{"formula": "outward N diffusion at Ti5Si3(0001) (Si/Ti termination)", "case": "surface coverage of 4.2 N atoms per nm², 2 per supercell, most weakly adsorbed atom going from its most favorable site no deeper than 2.15 Å to its most favorable surface site, the rest left on the surface", "xc": "BEEF-vdW on rescaled rev-vdW-DF2 geometries", "remark": "not checked against measurements; a whole plane shifted sideways, so it may depend on the slab's size; a lower route may have been missed", "Ea (overall, without ZPE) [eV]": 3.15}